DFT results

## BaHoFe$_2$O$_5$ (space group Pmma)
r2SCAN results
T$_N$ (without 4f moments): 362 K
energy span of the magnon dispersion: 83 meV
maximum magnon propagation speed: 32 km/s
smallest spin wave velocity: 8.4 km/s

## NdCoSi (space group P4/nmm)
r2SCAN results
remark: The state that began with all its spins parallel has moments of quite other sizes, and lies 10 meV per spin above this order in r2SCAN, which is far less than in the model. So its spins don't follow the model, and none of these values can be relied on
T$_N$ (without 4f moments): 52 K
T$_{MF}$ (4f moments excluded): 81 K
Curie-Weiss temperature Θ$_{CW}$ (4f moments not included): -106 K
energy span of the magnon dispersion: 428 meV
maximum magnon propagation speed: 110 km/s
smallest spin wave velocity: 55 km/s